crystal; theory; minimum bond length from adsorbed-species aluminum to surface zirconium [angstrom]; shortest Al(adsorbate)–Al(surface) bond length [angstrom]; minimum bond length from adsorbed-species bromine to surface aluminum [angstrom]; d(Al–Br) in the adsorbate [angstrom]; d(Al–C) in the adsorbate [angstrom]; maximum C–H bond distance in the adsorbate [angstrom]
Al(C2H5)Br adsorbed on Al-terminated D023-ZrAl3(110); rev-vdW-DF2; 2.80; 2.86; 2.54; 2.59; 1.99; 1.11